Calculated properties

Compound & Space group & Functional & Remark & Result \\
\hline
Zn2Ge3As2Te & P-4m2 & r²SCAN+rVV10 & - & E$_{f}$ -0.21 eV per atom \\
Nb$_{8}$Sn$_{3}$SrO$_{24}$ & C2, No. 5 & HSE06 & - & bandgap calculated with spin–orbit coupling (SOC) 2.80 eV \\
Fe2RhB2 & Cmmm & r2SCAN & - & largest atomic magnetic moment 2.46 μB; μ_0M_s 1.37 T; abs((N_↑ − N_↓)/(N_↑ + N_↓)) at E$_{F}$ 27 %; magnetic energy difference ΔE = E$_{other}$ − E$_{FM}$ (lowest-energy other order) 7.3 meV per magnetic atom \\
Be$_{7}$Cu$_{16}$PbSrSi$_{7}$Te$_{32}$ & P-42m, No. 111 & HSEsol & - & calculated VBM–CBM gap 0.35 eV \\
ilmenite-type MnZnO$_{3}$ & - & r²SCAN+U & - & ρ$_{calc}$ 5.72 g/cm^3; energy relative to competing phases 8 meV atom⁻¹ \\
Ir$_{3}$Te$_{2}$Se$_{6}$(10-11) & R-3, No. 148 & r2SCAN & on the Se side of (10−11), C next to Ir, H to Se & final-state energy for CH$_{4}$ dissociation onto adjacent sites (r2SCAN) 0.52 eV \\
Ga$_{8}$Pd$_{3}$Tb$_{3}$(010) & Cmcm, No. 63 & RPBE & - & hydrogen adsorption energy calculated with the RPBE functional -0.06 eV \\
Ni9Pt4SiTe25 & P3 & r2SCAN & - & ρ$_{calc}$ 8.01 g/cm^3; energy relative to competing phases 33 meV atom⁻¹; E$_{coh}$ per atom 3.50 eV per atom; total density of states (TDOS) at E$_{F}$ 0.43 per eV per atom \\
Ac4TeSeS4 & P2/m & HSE06 & - & calculated smallest direct gap 3.11 eV; bandgap calculated with spin–orbit coupling (SOC) 3.03 eV \\
BiPb$_{2}$TlLi$_{8}$O$_{12}$ & P2, No. 3 & r2SCAN & - & bulk modulus B$_{0}$ 91 GPa \\
BeBaSiO$_{2}$F$_{4}$ & P-1, No. 2 & r2SCAN & - & magnetic moment per atom 0.00 μB/atom \\
cesium dititanate & C2/m, No. 12 & HSE06 & - & calculated VBM–CBM gap 5.17 eV \\